DFT results

Task: estimate the PBEsol result for ordered In0.5Al0.5Sb in P-4m2, No. 115 (-0.5% [100] uniaxial strain).
Answer: c 6.349 Å, theoretical density 5.037 g/cm3, mean nearest-neighbour distance 2.714 Å, minimum first-shell distance around Al 2.683 Å, maximum first-shell bond length around aluminum 2.687 Å and average transverse strain 0.138 %

Task: estimate the PBE result for Mn3Ir2Al3 in P-6m2, No. 187 (+2% [0001] uniaxial strain).
Answer: D(E) averaged from about 0.2 eV below to about 0.2 eV above EF 0.597 states/eV per atom, spin polarization near EF -32.21 %, largest atomic spin magnetic moment 3.457 μ_B, strain-induced change in total energy 3.727 meV per atom and uniaxial stress σ (positive in tension) 4.208 GPa